Simulation summary

1. NaAlO2 (space group Pna21), (011) surface: r²SCAN+rVV10 surface energy 1.59 J m-2
2. monoclinic MgNiGe$_{3}$As$_{4}$ (space group C2/m, monoclinic): r²SCAN+rVV10 net spin moment 0.00 μ_B/atom
3. orthorhombic CrTeI (space group Pmmn, orthorhombic): r²SCAN+rVV10 (remark: the magnetic order is undecided) net spin moment 1.01 μ_B/atom
4. cubic TiAuGa (space group F$\bar{4}$3m, cubic): r2SCAN net spin moment 0.00 μ_B/atom
5. Ca11La3Sm2O14 (space group P4mm), compare: mixture: RPBE (remark: 4f levels left out) GGA-RPBE atomic volume 16.61 Å³ per atom, formation energy computed using the RPBE functional -2.516 eV atom⁻¹
6. tetragonal BaBe$_{2}$P$_{2}$ (space group I4/mmm, tetragonal): r2SCAN ρ 3.99 g/cm^3, formation energy ΔE$_{cp}$ relative to the most competing phases -163 meV per atom, E$_{coh}$ 4.14 eV atom⁻¹
7. Fe2SiO4 (space group I-42d): r2SCAN ρ 4.13 g/cm^3, formation energy ΔE$_{cp}$ relative to the most competing phases 124 meV per atom, E$_{coh}$ 5.61 eV atom⁻¹ [lab value: Fe2SiO4 (fayalite (olivine), Pnma): density 4.39 g/cm³]
8. ReCN (space group P-6m2): r2SCAN ρ 12.49 g/cm^3, formation energy ΔE$_{cp}$ relative to the most competing phases 188 meV per atom
9. tetragonal BeTiN$_{2}$ (space group I$\bar{4}$2d, tetragonal): r²SCAN+rVV10 E$_{form}$ -1.40 eV atom⁻¹
10. Ta3B (space group R-3c), (11-20) surface: r2SCAN surface energy 2.59 J m-2
11. triclinic PNTe (space group P$\bar{1}$, triclinic): r²SCAN+rVV10 volume per atom 20.5 Å³ per atom
12. orthorhombic AlGeBO$_{5}$ (space group Pnnm, orthorhombic): r2SCAN net spin moment 0.00 μ_B/atom